According to r2SCAN meta-GGA, a (10-1)-oriented monoclinic Au1 Cd11 Hg12 O24 surface in C2/m, no. 12 has a work function of 4.2 eV.
At the r2SCAN meta-GGA level, tetragonal Al1 Gd3 O1 in P4/mbm, no. 127 shows an E_form of -1.4 eV per atom.
At the r2SCAN+rVV10 level, orthorhombic Cs1 Ga1 P1 in Immm, no. 71 shows a V/N of 32 Å³ per atom.
According to HSE06 hybrid DFT, Al5As3S3 in Pmm2 has a V/N of 23 Å³ per atom.
According to r2SCAN meta-GGA, orthorhombic Co3 Fe2 Ge1 in Cmmm, no. 65 has a ρ_calc of 8.59 g/cm³, an energy relative to competing phases of 35 meV per atom, an atomisation energy per atom of 4.74 eV per atom and an electronic density of states at the Fermi level N(EF) of 0.23 per eV per atom.
At the r2SCAN meta-GGA level, SrCa11(O2)6F12 in P1 shows a compression modulus of 92 GPa.
At the HSE06 hybrid DFT level, rhombohedral Ba1 Cr2 O8 Tl2 in R-3m, no. 166 shows a magnetic moment per atom of 0.0 μB per atom.
According to HSE06 hybrid DFT, orthorhombic Sb4 Sr3 in Fdd2, no. 43 has a calculated direct gap Eg^dir of 0.89 eV and a calculated SOC-corrected band gap of 0.60 eV.